formula  symmetry  theory  remark  magnetic moment per atom [μB per atom]
VOF₃  R3̄, no. 148  r2SCAN  -  0.00
Co-Ni-Be compound CoNiBe₂  Fm3̄m, no. 225  r2SCAN  -  0.00
HgTe5  P3221  r²SCAN+rVV10  -  0.00
orthoenstatite MgSiO₃  -  r2SCAN  -  0.00
Zr-Nb-Sn compound ZrNb₂Sn  P4₂/mmc, no. 131  r2SCAN  -  0.00
Ca₃CdTe₂Br₄  R3m, no. 160  HSE06+D3  -  0.00
Co-Pt compound Co₃Pt  I4/mmm, no. 139  r2SCAN  -  1.56
titanium niobium mercury boride (Ti₂NbHgB₄)  P6̄m2, no. 187  r2SCAN  -  0.00
zinc manganese sulfide (Zn₇Mn₉S₁₆)  P4̄, no. 81  r2SCAN  -  0.16
Ag₂ZnGeS₄  I4̄2m, no. 121  r2SCAN  -  0.00
Cs-Au compound Cs₂Au  I4/mmm, no. 139  r²SCAN+rVV10  -  0.00
ordered Hf₀.₅Ti₀.₅S₃  P1̄, no. 2  rev-vdW-DF2  -  0.00
titanium vanadium oxide (Ti₅V₂O₁₃)  P1̄, no. 2  r²SCANh  -  0.00
Bi₂GeTe₄  R3̄m, no. 166  optB88-vdW  -  0.00
In₂ClF₂  I4/mmm, no. 139  r²SCAN+rVV10  -  0.00
scandium zirconium nitride (Sc₃Zr₂N₅)  I4/mmm, no. 139  r²SCAN+rVV10  -  0.00
ruthenium zirconium germanide (Ru₂ZrGe)  Fm3̄m, no. 225  r²SCAN+rVV10  -  0.00
NaLi₁₁Ag₆BiSb₅  Pmm2, no. 25  r2SCAN  -  0.00
Ta5Pd3Se  P4/nmm  r2SCAN  -  0.00
ordered V₃Ge₀.₅Si₀.₅  Pm3̄, no. 200  r2SCAN  the magnetic order is undecided  0.17
osmium aluminum germanide (Os₄Al₄Ge₃)  P4̄c2, no. 116  r2SCAN  -  0.00
ordered Ga₀.₅Al₀.₅Sb  P4̄m2, no. 115  r²SCAN+rVV10  -  0.00
Mg2CdS3  Cmc21  r2SCAN  -  0.00
CrTi₂VO₅N  P1, no. 1  r2SCAN  -  0.00
CsScSnS4  P-1  HSEsol  -  0.00
BiZn(OH)Te2·5H2O  Cm  optB86b-vdW  -  0.00
yttrium niobium oxide (YNb₃O₆)  P6̄2m, no. 189  HSE06  -  0.00
beta-InGaO₃  -  r2SCAN  -  0.00
Lu₂CrSbO₇  P4₁22, no. 91  r²SCAN+U  the magnetic order is undecided  0.27
indium telluride (In₂Te₃)  P3̄m1, no. 164  optB86b-vdW  -  0.00
Sn(NH₃)ICl  P1, no. 1  r²SCAN+rVV10  -  0.00
platinum gallium silicide (PtGaSi)  Cmce, no. 64  r2SCAN  -  0.00